Crystal & Symmetry & Case & Functional & Remark & Result \\
\hline
amorphous gallium-zinc oxide (1:1 Ga:Zn) & - & O atom (bonded to 1 Ga and 2 Zn; 3.54 Å from the defect) at an O vacancy holding one H (charge -1; as H on metal; the missing O was bonded to 2 Ga and 1 Zn; nearest metals Ga at 1.7 Å, Ga at 2.0 Å, Zn at 2.2 Å, Ga at 3.6 Å and Ga at 3.6 Å) & r2SCAN & not checked against measurements; a learned potential made the glass; metals trap two of the electrons; without the cell's charged background, about 0.2 eV higher per unit of positive charge; with the core hole its sign may differ & initial-state O 1s binding-energy shift (relative to its element's mean in the defect-free film) -0.25 eV; initial-state O 1s binding-energy shift (relative to the same atom without the defect) 0.05 eV \\
aqueous Si-O bond rupture in the Si(NH$_{2}$)(OH)$_{2}$-OSiH$_{3}$ cluster model of Si oxynitride with H$_{2}$F$_{3}$⁻ as the etching species & - & microsolvated by 3 extra waters, 1 mol/L etchant, associative route & LC-ωPBE-D3(BJ)/SMD//B3LYP-D4 & this method missed its lab check; probably overstates the barrier, as another protonated group would leave first & Gibbs energy barrier at 25 °C (largest rise from the reactants or any minimum reached first) 43.7 kJ/mol; log10 of the Eyring rate per bond in s⁻¹ (25 °C, 1 mol/L of etchant) 5.1 \\
TaAl$_{3}$ & I4/mmm, tetragonal & D0₂₂, [110] uniaxial compression, all other stress components zero & r2SCAN & - & volume change (at 0.8% compressive strain) -0.6 %; volume change (at 2% compressive strain) -1.5 %; volume change (at 4% compressive strain) -3.0 %; volume change (at 6% compressive strain) -4.5 %; volume change (at 8% compressive strain) -6.0 %; volume change (at 10% compressive strain) -7.6 % \\
cristobalite-like GeSe$_{2}$ & I$\bar{4}$2d, tetragonal & calcium-for-germanium substitution ($\mathrm{Ca_{Ge}}$) & G₀W₀@r²SCAN + r²SCAN+rVV10 relaxation energies & not converged with the cell's size; not checked against measurements & transition level above valence band (0/-2) 1.35 eV \\
a-SiO$_{2}$ with 4.1 OH/nm² & - & reaction O-H* + O-POCl2* → (O)2POCl* + HCl (later ligand exchange; following O-H* + POCl3 → O-POCl2* + HCl; the grafted P is bonded to one O of the surface), 1.45 nm² surface cell & r²SCAN+rVV10 & one patch of a glass that a learned potential made & length of the new P-O bond in the product 1.59 Å; length of the new H-O bond in the product 0.96 Å \\
cleavage of Si$_{2}$Cl$_{6}$* into SiCl$_{2}$SiCl$_{3}$* + Cl* on a NiSi$_{2}$(111) slab terminated by Si and pre-covered by 5.2 CO per nm² & - & surface cell area 1.15 nm² & RPBE//rev-vdW-DF2 & the surface itself rearranges & energy of the transition state relative to the gas-phase reactant 2.40 eV; energy of the transition state less that on the clean surface, both relative to the gas 0.93 eV \\
rhombohedral LaAlO$_{3}$ & - & strontium-for-lanthanum substitution ($\mathrm{Sr_{La}}$), total spin moment of 1 μB in the 0 charge state and 0 μB in the -1 charge state & DD-r²SCAN + one-dimensional multiphonon theory with HSE06 coupling & from an extrapolated curve; other routes probably dominate; near or past the s-wave limit, so it only shows fast capture; such values missed their lab check badly, and real capture can be far faster & direct multiphonon capture cross-section at 300 K (hole capture at charge -1) 1.3e-13 cm² \\
Au & Fm$\bar{3}$m, cubic & Na impurity & optB86b-vdW on r²SCAN geometries & the same calculation in r2SCAN missed its lab check on differences between solutes & equilibrium activation energy of diffusion by vacancies, from its most stable site 1.12 eV \\
Ti(OH)$_{3}$–OTi(OH)$_{3}$ + H2O (aqueous Ti–O cleavage, TiO$_{2}$ cluster model) & - & hydrolyzed in pure water, 2 more waters included explicitly & B3LYP-D4/C-PCM & this method missed its lab check; the metal has fewer neighbors than in many solids, so may react far more easily than its film; the metal may hold too few waters; ωB97M-V's barriers on metals are below measured ones; forms with a further bridge, which can be much lower, were left out & Gibbs energy rise at 25 °C (between the two points that set ωB97M-V's barrier) 53.6 kJ/mol \\
fourth transition state in the aqueous cleavage of the Si-N bond of Si(SiH3)2(NH2)-NHSiH3 (a cluster model of silicon-rich nitride) by water (helped by H3PO4) & - & 3 further explicit waters, etchant at 1 mol/L, associative path; at this point: H transfer & B3LYP-D4/C-PCM & - & Si-N distance (bond to the leaving group) 2.040 Å; magnitude of the imaginary frequency 662 cm-1 \\
the gas-phase abstraction RuH2(PF3)4 + CH3 → RuH(PF3)4 + CH4 & - & - & PW6B95-D3(BJ)//ωB97X-D3(BJ) & the same calculation in ωB97M-V missed its lab check on transition metals' reaction enthalpies & reaction enthalpy at 298 K -128.0 kJ/mol \\
OH-terminated 4H-SiC(0001) (one OH per surface Si atom) & - & those unreacted O-H bonds that were held in place (3 per cell) around the step O-H* + MoO2Cl2 → O-MoO2Cl* + HCl, cell area 1.0 nm² & finite-field PBEsol & not checked against measurements; an idealized termination; the product may have lower forms; each bond is taken as a local mode & summed infrared intensity of their stretches (after the step, field normal to the surface) 17 km/mol \\
amorphous In-Zn oxide (In:Zn = 1:3) & - & Zn atom (bonded to 3 O; to 4 O without the defect; 1.77 Å from the defect) at an O vacancy with one H 4.1 Å away (charge -1; as H on metal; the missing O was bonded to 1 In and 3 Zn; the metals nearest to the vacant site are In at 1.4 Å, Zn at 1.8 Å, Zn at 2.1 Å, Zn at 2.7 Å and Zn at 3.3 Å) & r2SCAN & such values missed their lab check; a learned potential made the glass; it may ionize in a larger cell; metals trap two of the electrons, and in HSE06 such forms are almost never as stable as charge +1; the sign means little, as η is near 1 & quadrupole coupling C_Q of ⁶⁷Zn -15.2 MHz; field-gradient asymmetry η 0.97 \\
bare Cu(111) & - & band of the C-C stretch of CH bonded to two C and Cu (mixed with the bend of CH bonded to two C and Cu; C-C stretch of CH bonded to two C; the higher in wavenumber of 2 such; one mode per cell) at the reacting site after the step RuCp2 → Ru(C5H5)* + C5H5*, 0.9 nm² cell & rev-vdW-DF2 & not checked against measurements; the product may have lower forms & infrared intensity (per cell, field normal to the surface) 0.0 km/mol \\
isolated Al adatom on Co(0001) at an A step (square microfacet) & - & - & RPBE & - & distance to the nearest Co atom (at the step's foot) 2.46 Å; Bader charge (at the step's foot) 0.96 e; magnitude of its Hirshfeld spin moment (at the step's foot) 0.13 μB \\
an extra Ni atom in amorphous SrTiO3 & - & charge +2, mean over cells & r2SCAN & not checked against measurements; a learned potential made the glass & barrier to migrate 10 Å from its lowest site 2.14 eV \\
Rh(acac)3* → Rh(CH$_{3}$C(O)CHC(CH$_{2}$)O)(acac)2* + H* on NH-modified Rh(211) (NH coverage 5.6 nm⁻²) & - & 1.78 nm² cell, acac: acetylacetonate & harmonic transition-state theory on rev-vdW-DF2 & this method missed its lab check on clean surfaces' barriers; may be too fast, as any rise to the separated fragments isn't counted & log10 of the forward rate constant in s⁻¹ (200 °C) 5.8; log10 of the forward rate constant in s⁻¹ (300 °C) 6.8; log10 of the forward rate constant in s⁻¹ (400 °C) 7.5 \\
the aqueous cleavage of the Si-Si bond of SiH(NH2)2-SiH3 (a cluster model of silicon-rich nitride) by F⁻ & - & 3 further explicit waters, etchant at 1 mol/L, associative path & PBE0-D3(BJ)/SMD//B3LYP-D4 & this method missed its lab check; the change with temperature is unreliable & log10 of the Eyring rate per bond in s⁻¹ (80 °C, 1 mol/L of etchant) 2.6 \\
an O vacancy near the interface of amorphous Al2O3 on monolayer WSe2 & - & 2.1 Å into the amorphous Al2O3 from interface 2, at a site bonded to 3 Al & HSE06+D3(BJ) & one site in one model; not converged with the cell's size; a lower structure may be missing; this method missed its lab check & transition level above valence band of monolayer WSe2 (+2/0) 0.12 eV; transition level below conduction band of monolayer WSe2 (+2/0) 1.63 eV; transition level above valence band of amorphous Al2O3 (+2/0) 2.37 eV; transition level below conduction band of amorphous Al2O3 (+2/0) 3.07 eV \\
zinc-blende GaAs & F-43m & O on As's site next to Sn on Ga's site, charge +1, spin 1/2, about C3v symmetry, nucleus: As with 3 Ga at 2.46 to 2.47 Å and 1 Sn at 2.61 Å, 2.61 Å from the atom with the most spin, mean of 3 alike & PBEsol on HSE06 geometries & this charge is never the stable one & quadrupole coupling eQVzz/h of ⁷⁵As 58.7 MHz; net spin on the atom (in its Voronoi cell) 0.075 electrons \\
loss of one H atom from adsorbed CCHCHCHC to the surface, forming CCHCHCC* and H*, on Si-terminated Mo$_{5}$Si$_{3}$(110) & - & - & rev-vdW-DF2 & not checked against measurements & reaction energy (each species adsorbed separately) 0.53 eV \\
amorphous InGaZnO4 (cooled at 3 K/ps) & - & H atom (of a hydroxyl; nearest O at 1.018 and 1.54 Å; its O has Ga at 1.89 Å (which has 4 O), Zn at 2.03 Å (4 O), Zn at 2.13 Å (5 O)) at interstitial H (charge +1; as a hydroxyl; nearest metals Ga at 2.2 Å, Zn at 2.4 Å, Zn at 2.4 Å, Zn at 2.5 Å and In at 2.7 Å) & LAK on r²SCAN geometries & such values missed their lab check, which had only other elements; a learned potential made the glass & quadrupole coupling C_Q of ²H 0.144 MHz; field-gradient asymmetry η 0.12 \\
SiH$_{2}$I$_{2}$* dissociation into SiH$_{2}$I* and I* on Si-terminated NbSi$_{2}$(10$\bar{1}$2) with 16.3 preadsorbed F atoms per nm² & - & surface cell area 1.53 nm² & harmonic transition-state theory on r²SCAN+rVV10//rev-vdW-DF2 & the same calculation in rev-vdW-DF2 missed its lab check on clean surfaces' barriers; the layer has a lower arrangement that the search missed; the surface itself rearranges; the layer rearranges into a higher form than its reference, and a lower one may exist; may include a further rebuilding of the surface; only an estimate, as no saddle converged & log10 of the reaction probability per collision from the gas (300 °C, if the layer doesn't block it) -21.4 \\
pristine MgO (100) facet & - & surface Mg atom (bonded to 5 O, and to Cl of the adsorbate; 0.1 Å above the adsorbate-free surface's top heavy atom; one of 4 alike) beside intact adsorbed TaCl5, adsorbate coverage of 0.71 per nm² & PBEsol ΔSCF on r²SCAN+rVV10 geometries & its lab check passed, but had no case like this; its calibration, in a metal, may not carry over; a bond of the surface opens & core-level Mg 2p3/2 binding energy (from the vacuum level of the adsorbate-free surface, calibrated to one measured line) 53.81 eV \\